Calculated properties

| Compound | Symmetry | Method | Result |
|---|---|---|---|
| Zn$_2$GaPN$_4$ | I$\bar{4}$ | r2SCAN | electrons per atom (filled shells, Zn 3d) 10; band centre from the valence band top (filled shells, Zn 3d) -5.44 eV; electrons per atom (filled shells, Ga 4s) 0.7; band centre from the valence band top (filled shells, Ga 4s) -8.31 eV; electrons per atom (filled shells, Ga 4p) 1.1; band centre from the valence band top (filled shells, Ga 4p) -4.63 eV |
| YSc$_6$Hf$_2$ | P$\bar{6}$m2 | r2SCAN | electrons per atom (filled shells, Y 4d) 2.3; band centre from the Fermi level (filled shells, Y 4d) -1.19 eV; electrons per atom (filled shells, Sc 3d) 1.8; band centre from the Fermi level (filled shells, Sc 3d) -0.94 eV; electrons per atom (filled shells, Hf 5d) 3.1; band centre from the Fermi level (filled shells, Hf 5d) -1.25 eV |
| Li2GdYF8 | I-4 | r2SCAN | electrons per atom (filled shells, Gd 5d) 0.9; band centre from the valence band top (filled shells, Gd 5d) -2.34 eV; electrons per atom (filled shells, Gd 4f) 7.0; band centre from the valence band top (filled shells, Gd 4f) -0.50 eV; electrons per atom (filled shells, Y 4d) 0.9; band centre from the valence band top (filled shells, Y 4d) -2.34 eV |
| TaV$_4$Sb$_4$ | I4/m | r2SCAN | electrons per atom (filled shells, Ta 5d) 4.1; band centre from the Fermi level (filled shells, Ta 5d) -2.31 eV; electrons per atom (filled shells, V 3d) 4.0; band centre from the Fermi level (filled shells, V 3d) -1.68 eV; electrons per atom (filled shells, Sb 5s) 1.6; band centre from the Fermi level (filled shells, Sb 5s) -9.67 eV |